First-principles data

When Y2HgSe4 (space group P3m1) (at 1.5 GPa) is calculated with PET-OMat-S (machine-learned potential), the mean atomic volume is 33.3 Å^3/atom. When BaNiSnTe4 (space group I-4) (+1.5% biaxial strain in the (001) plane) is calculated with PBE, the out-of-plane strain normal to (001) is -1.210 %.